Formula & Space group & Case & Method & Remark & Result \\
\hline
a shorted capacitor of wurtzite Al0.86Sc0.14N (0001) between Ni(111) electrodes & - & 8 cation planes thick, ordered alloy with zigzag chains of the rarer cation, fcc Ni strained to fit the film, abrupt single-domain model & r2SCAN+rVV10 & not checked against measurements & electrode ε_2 (lower principal value, matched to film, tensile +) -1.5 %; maximum principal strain of the electrode matched to the film (tensile positive) -1.2 % \\
the reaction MoO2I2(g) + 2 NH3(g) → Mo(s) + H2(g) + I2(g) + N2(g) + 2 H2O(g) & - & - & r2SCAN+rVV10//rev-vdW-DF2 & this method missed its lab check, putting depositions too far uphill & ΔE_elec of reaction 2.49 eV; reaction free energy ΔG(T = 200 °C, p_i = 1 bar for each gas) 1.07 eV; reaction free energy ΔG(T = 300 °C, p_i = 1 bar for each gas) 0.83 eV; reaction free energy ΔG(T = 400 °C, p_i = 1 bar for each gas) 0.59 eV \\
β-Si₃N₄(0001) slab with 6.0 NH₂ and 6.0 NH surface sites per nm² & - & reaction N-H* + GeF4 → N-GeF3* + HF (first ligand exchange), A_cell = 1.50 nm² & transition-state theory on rev-vdW-DF2//r2SCAN+rVV10 & r2SCAN+rVV10 missed its lab check on barriers; the products lie above the transition state & common logarithm of the rate coefficient in s⁻¹ for reaction from the adsorbed state at T = 100 °C 2.7; common logarithm of the rate coefficient in s⁻¹ for reaction from the adsorbed state at T = 200 °C 4.9; common logarithm of the rate coefficient in s⁻¹ for reaction from the adsorbed state at T = 300 °C 6.3; common logarithm of the rate coefficient in s⁻¹ for reaction from the adsorbed state at T = 400 °C 7.4 \\
a-In–Ga–Zn–O with cation ratio In:Ga:Zn = 1:3:6 & - & O atom (bonded to 3 Ga; 2.84 Å from the defect) at an O vacancy holding one H (charge +1; as H on metal; the missing O was bonded to 1 Ga and 3 Zn; nearest metals Ga at 1.8 Å, Zn at 2.0 Å, Zn at 2.3 Å, Zn at 2.8 Å and Ga at 3.4 Å) & r2SCAN meta-GGA & not checked against measurements; a learned potential made the glass; without the cell's charged background, about 0.2 eV higher per unit of positive charge; with the core hole its sign may differ & initial-state oxygen 1s core-electron binding energy minus its mean value in the film without defects 0.43 eV; initial-state O 1s core-level shift (CLS) from the same atom's binding energy in the pristine structure -0.09 eV \\
shorted MIM structure with TiC(001) plates and a (001)-oriented P4mm PbZr₀.₅Ti₀.₅O₃ insulator & - & 16 cation planes thick, ending in (Zr,Ti)O2 below and PbO above, ordered alloy, rock-salt TiC strained to fit the film, abrupt single-domain model, polarized away from the top interface & PBEsol on r2SCAN+rVV10 geometries & the same calculation in HSE06 missed its lab check; the electrode is strained by up to 7.7%; carriers spilled into the film in r2SCAN+rVV10, so barriers and fields reflect a pinned band edge, not the interface & electron injection barrier at the electrode from which the polarization points away 1.32 eV; φ_Bn at the interface where P points from the film into the electrode -0.12 eV; hole Schottky barrier height with polarization pointing away from the interface 1.10 eV; hole barrier height for polarization directed toward the interface 2.54 eV \\
atomic H adsorbed on Ir(211) precovered with 2.2 hfac per nm² & - & 1.82 nm² cell, hfac: hexafluoroacetylacetonate & rev-vdW-DF2 & - & net QTAIM charge on the adsorbate -0.10 e; adsorption-induced work function change -0.01 eV; ω_max of the adsorbate (harmonic) 1416 cm-1 \\
ZrC & Fm-3m & Si on Zr's site, rich limits set by the pure elements or spontaneous vacancies, ignoring other compounds & r2SCAN meta-GGA & not checked against measurements & Si impurity formation energy in the Zr-rich limit, referenced to bulk Si 4.77 eV; Si impurity formation energy in the C-rich limit, referenced to bulk Si 3.63 eV \\
ordered Mg₀.₂₅Zn₀.₇₅Se & P-43m & molybdenum-on-magnesium substitution, chemically ordered alloy & HSE06 hybrid DFT & - & d_NN(Mo–Se) at q = +2 2.42 Å; Mo displacement from the ideal lattice site, charge state +2 0.02 Å; d_NN(Mo–Se) at q = +1 2.50 Å; Mo displacement from the ideal lattice site, charge state +1 0.16 Å; d_NN(Mo–Se) at q = -1 2.62 Å; Mo displacement from the ideal lattice site, charge state -1 0.07 Å \\
reaction 5 Ti(N(CH3)2)4(g) + 3 SiH4(g) → Ti5Si3(s) + 20 CH3NCH2(g) + 16 H2(g) & - & - & r2SCAN+rVV10//rev-vdW-DF2 & this method missed its lab check, putting depositions too far uphill & ΔE_elec of reaction 29.22 eV; reaction free energy ΔG(T = 200 °C, p_i = 1 bar for each gas) 7.39 eV; reaction free energy ΔG(T = 300 °C, p_i = 1 bar for each gas) 3.57 eV; reaction free energy ΔG(T = 400 °C, p_i = 1 bar for each gas) -0.28 eV \\
gas-phase dissociative electron attachment e⁻ + NbF5(NHMe2) → NbF5⁻ + HNMe2 & - & - & r2SCAN-D4//ωB97X-D3(BJ) & not checked against measurements & reaction threshold energy from thermochemistry at 0 K -0.19 eV \\
H_i near the interfaces of the Hf₀.₅Zr₀.₅O₂/SiO₂/Si(001) stack & - & at 2.3 Å from interface 2 into a-Hf₀.₅Zr₀.₅O₂ (first SiO₂/a-Hf₀.₅Zr₀.₅O₂ interface), q = +1: bonded to 1 O, q = -1: bonded to 2 Hf & HSE06 hybrid DFT & one site in one model; a metastable level; includes a wider rearrangement of the stack; the H stays a proton, with its electrons on the stack's own atoms; this method missed its lab check & E_t − E_v (0/-1), Si 0.13 eV; thermodynamic transition level (0/-1), energy below the conduction band minimum of Si 1.00 eV; ε(0/-1) − E_VBM, a-SiO₂ 3.60 eV; E_CBM(a-SiO₂) − ε(0/-1) 3.87 eV; ε(0/-1) − E_VBM, a-Hf₀.₅Zr₀.₅O₂ 3.27 eV; E_CBM(a-Hf₀.₅Zr₀.₅O₂) − ε(0/-1) 2.04 eV \\
SiMe3Cl adsorbed on amorphous Ta2O5 with 4.7 OH per nm² & - & coverage 0.79 per nm², reacted: split into SiC3H9 (on O) and Cl (unbound), 1 Si-Cl bond opened & rev-vdW-DF2//r2SCAN+rVV10 & not checked against measurements; one small patch, and a learned potential made the glass; the surface is metastable, as it has a lower form; other products may be lower & reaction energy for chemisorption from the gas, with reaction at the surface (negative = exothermic) -1.39 eV \\
missing Si atom close to the SiO₂/Si(111) heterointerface & - & 4-fold Si-coordinated site in Si, 4.0 Å away from interface 1, E_F = E_V(Si), μ from elemental Si & HISS & one site in one model; not checked against measurements & formation energy (q = 0) 4.59 eV \\
Ru(0001), with a quarter layer of O in hcp hollows (2×2) & - & band of the C-H stretch of CH3 bonded to N (the 4th highest in wavenumber of 4 such; one mode per cell) at the reacting site after the step Hf(NMe2)4 → Hf(NMe2)3* + NMe2*, 1.0 nm² cell & r2SCAN+rVV10 & not checked against measurements; the product may have lower forms & infrared intensity per cell for polarization perpendicular to the surface 2.5 km/mol \\
a-In–Ga–Zn–O with cation ratio In:Ga:Zn = 4:1:1 & - & In atom (bonded to 5 O; 3.92 Å from the defect) at an O vacancy with one H 4.0 Å away (charge -1; as H on metal; the missing O was bonded to 4 In; the metals nearest to the vacant site are In at 1.7 Å, In at 1.9 Å, In at 2.0 Å, Zn at 3.7 Å and Ga at 3.8 Å) & LAK on r2SCAN geometries & such values missed their lab check, which had only other elements; a learned potential made the glass; metals trap two of the electrons, and in HSE06 such forms are almost never as stable as charge +1 & ¹¹⁵In quadrupolar coupling constant C_Q -147 MHz \\
monoclinic ZrO2 & P21/c & Cr on Zr's site, charge -1, spin 3/2, about C1 symmetry, nucleus: Zr with 7 O at 2.05 to 2.27 Å, 3.12 Å from the atom with the most spin & DD-PBE0 on HSE06 geometries & hardly checked against measurements for such a metal; the isotropic part is numerically unsure by about 3 MHz; the isotropic part lacks core polarization & isotropic hyperfine parameter a for zirconium-91 -4.17 MHz \\
HCl-mediated Sn–O bond scission in aqueous Sn(CH₃)₂(OH)-OSn(OH)₂CH₃ (a molecular model of a tin-oxo photoresist) & - & explicit solvation by 3 extra waters, 1 molar etchant in preassociated form, bond from metal to entering group formed first & ωB97M-V/C-PCM//B3LYP-D4 & this method missed its lab check; the vibrations don't confirm a saddle; a lower path may exist; the metal has fewer neighbors than in many solids, so may react far more easily than its film; the metal may hold too few waters; ωB97M-V's barriers on metals are below measured ones; forms with a further bridge, which can be much lower, were left out & effective activation Gibbs energy at 25 °C (maximum rise above the lowest preceding minimum, reactants included) 31.0 kJ/mol; log₁₀(k_TST/s⁻¹) per bond (25 °C, [preassociated etchant] = 1 M) 7.4 \\
c-Si & - & substitutional bismuth atom complexed with a substitutional sulfur atom, most stable geometry for each charge state & r2SCAN meta-GGA & - & lowest eigenvalue of the elastic dipole tensor in charge state 0 (positive for lattice expansion) 4.8 eV; intermediate principal elastic dipole component, charge 0 (sign convention: positive = expansive) 4.8 eV; maximum eigenvalue of the elastic dipole tensor P_ij for q = 0 (positive = expansive) 13.5 eV \\
bare non-crystalline Al₂O₃ & - & C atom (bonded to H, N and C; one of 2 alike) of intact adsorbed pyridine, at a coverage of 0.90/nm² & r2SCAN on r2SCAN+rVV10 geometries & one small patch, and a learned potential made the glass; a bond of the surface opens & ground-state q_Bader(C) 0.51 e; C Bader charge (core-hole state, incl. hole charge) -0.71 e; adsorbate Bader electron gain in the core-hole state (overstates charge transfer) 0.11; CLS_max − CLS_min for C 1s over like atoms (initial state) 0.06 eV \\
a-In–Ga–Zn–O with cation ratio In:Ga:Zn = 2:1:3 & - & O atom (bonded to 2 In and 1 Zn at 1.88 to 2.09 Å), undefected host, quenched structure no. 7 & HSE06 on r2SCAN geometries & such values missed their lab check; a learned potential made the glass & nuclear quadrupole coupling constant C_Q of ¹⁷O 4.59 MHz \\
aqueous etching of the B–O linkage of the cluster BF₂-OSi(OH)₃, modelling borosilicate glass, by OH⁻ and N(CH₃)₄⁺ & - & 3 more waters included explicitly, 1 mol dm⁻³ etchant with its components already associated, proceeds associatively & ωB97M-V/SMD//B3LYP-D4 & this method missed its lab check; no saddle was found, so a constrained structure stands in for it & electronic energy of the first transition structure (B–O formation accompanied by 2 H transfers) measured from the reactants at infinite separation -97.8 kJ/mol \\
MoOCl₃* dissociation to MoOCl₂* + Cl* over Si-precovered, Si-terminated Mo₃Si(110) (17.7 adatoms/nm²) & - & slab cell with a surface area of 1.35 nm² & harmonic transition-state theory on rev-vdW-DF2 & this method missed its lab check on clean surfaces' barriers; the surface itself rearranges; an adsorbed state may be short-lived; the layer rearranges into a higher form than its reference, and a lower one may exist; the search may have missed a lower arrangement of the layer; only an estimate, as no saddle converged & log10(k_1/s⁻¹), forward step, T = 200 °C 11.7; log10(k_1/s⁻¹), forward step, T = 300 °C 11.8; log10(k_1/s⁻¹), forward step, T = 400 °C 11.9 \\
CuAl & C2/m & interstitial Cl, having pushed one Cu off its site, cell with β = 125° & r2SCAN + defect scattering theory & not checked against measurements; less reliable, as a host atom has left its site & Tr(Δρ_0)/(3c) (c → 0) 26.4 μΩ cm per at.%; Δρ_0,a/c in the dilute limit 32.9 μΩ cm per at.%; specific residual resistivity along the b axis (dilute limit) 22.2 μΩ cm per at.%; out-of-plane (c-axis) residual resistivity per at.%, dilute limit 23.8 μΩ cm per at.% \\
3C-SiC & F-43m & aluminum-on-silicon substitution complexed with hydrogen at an interstitial site, 3C polytype, charge 0, Cs symmetry, local vibrational mode: the highest of 3, mainly a stretch of C-H & HSE06 at r2SCAN's lattice & rough, as the stretch pulls hard on its neighbours & ω_harm 2868 cm-1 \\